DFT results

With HSE06 hybrid DFT, we obtain for Be on B's site next to Si on B's site in h-BN (space group P63/mmc) (at the measured lattice, charge -1, spin 1/2, about C1 symmetry, nucleus: N with 1 B at 1.40 Å, 1 Be at 1.57 Å and 1 Si at 1.66 Å, 1.66 Å from the atom with the most spin) (remark: this charge is never the stable one) an isotropic ¹⁴N hfcc of 12.0 MHz, an axial part b of the ¹⁴N hyperfine interaction (A∥ = a_iso + 2b) of 5.37 MHz, a CQ(¹⁴N) of -2.00 MHz, a η_EFG of 0.74, an atomic spin population (Voronoi partitioning) of 0.095 electrons and a s-projected spin magnetization within the atom's PAW sphere of 0.005 electrons.

With r²SCAN on HSE06 geometries, we obtain for Be incorporated on the Al sublattice adjacent to Ge incorporated on the Al sublattice in wurtzite AlN (charge -1, spin 1/2, about Cs symmetry, nucleus: N with 1 Be at 1.79 Å, 2 Al at 1.89 Å and 1 Ge at 1.95 Å, 1.95 Å from the atom with the most spin) (remark: this charge is never the stable one; in a test radical the isotropic part was over 25% off the all-electron value) an isotropic ¹⁴N hfcc of 60.6 MHz and an axial part b of the ¹⁴N hyperfine interaction (A∥ = a_iso + 2b) of 6.82 MHz.

With HSE06 hybrid DFT, we obtain for Rh on Ga's site in wurtzite GaN (space group P63mc) (charge -1, spin 3/2, about C3v symmetry, nucleus: N with 4 Ga at 1.95 to 1.96 Å, 3.24 Å from the atom with the most spin) an isotropic ¹⁴N hfcc of 1.78 MHz, an axial part b of the ¹⁴N hyperfine interaction (A∥ = a_iso + 2b) of 0.22 MHz, a CQ(¹⁴N) of 0.03 MHz, an atomic spin population (Voronoi partitioning) of 0.015 electrons, a s-projected spin magnetization within the atom's PAW sphere of 0.002 electrons and a p contribution to the site's PAW-sphere spin magnetisation of 0.006 electrons.